Computed values

We ran BEEF-vdW on ZnAlAsSe (space group R3m) (-1.5% biaxial strain in the (0001) plane) and found that its energy relative to the unstrained cell is 4.667 meV/atom and its mean in-plane stress, positive in tension is -2.074 GPa. When Ga5P3Sb2 (space group R3m) (+2% biaxial strain in the (11-20) plane) is calculated with PET-OMat-S (machine-learned potential), the energy relative to the unstrained cell is 7.588 meV/atom and the mean in-plane stress, positive in tension is 2.403 GPa. When Ti2CGe MAX phase (space group P63/mmc) (+0.5% biaxial strain in the (10-10) plane) is calculated with MACE-MPA-0 (machine-learned potential), the energy relative to the unstrained cell is 0.580 meV/atom and the mean in-plane stress, positive in tension is 1.387 GPa. When zinc-blende BeS (space group F-43m) (-1% biaxial strain in the (110) plane) is calculated with DFT-PBEsol, the energy relative to the unstrained cell is 2.193 meV/atom and the mean in-plane stress, positive in tension is -2.259 GPa. We ran rev-vdW-DF2 on SiAsS (space group P-1) (+1.2% uniaxial strain along [100]) (remark: doubtful: it relaxed to a cell whose proportions differ from the given one's by over 8%) and found that its energy relative to the unstrained cell is 0.254 meV/atom and its uniaxial stress, positive in tension is 0.279 GPa. We ran DFT-r2SCAN on A-type Y2O3 (space group P-3m1) (+2.25% uniaxial strain along [1-100]) and found that its energy relative to the unstrained cell is 1.612 meV/atom and its uniaxial stress, positive in tension is 1.586 GPa. When A15 Fe (space group Pm-3n) (+2.4% biaxial strain in the (001) plane) is calculated with MACE-MPA-0 (machine-learned potential), the energy relative to the unstrained cell is 13.22 meV/atom and the mean in-plane stress, positive in tension is 7.435 GPa. We ran DFT-r2SCAN on Si7C (space group Pmm2) (-2.4% uniaxial strain along [100]) and found that its energy relative to the unstrained cell is 5.431 meV/atom and its uniaxial stress, positive in tension is -4.246 GPa. When GaAs (space group P42/mnm) (+3.6% biaxial strain in the (001) plane) is calculated with DFT (LDA), the energy relative to the unstrained cell is 23.88 meV/atom and the mean in-plane stress, positive in tension is 4.253 GPa. We ran PET-OMat-S+D3(BJ) (machine-learned potential) on Cd4Zn3S5Te2 (space group R3m) (+1% biaxial strain in the (0001) plane) and found that its energy relative to the unstrained cell is 1.294 meV/atom and its mean in-plane stress, positive in tension is 0.815 GPa. When D022 TaAl3 (space group I4/mmm) (+0.75% shear strain between [100] and [001]) is calculated with EAM (force field), the energy relative to the unstrained cell is 0.099 meV/atom and the shear stress is 0.251 GPa. We ran GFN1-xTB (tight binding) on hexagonal diamond Si (+3% biaxial strain in the (10-10) plane) and found that its energy relative to the unstrained cell is 19.66 meV/atom and its mean in-plane stress, positive in tension is 4.454 GPa.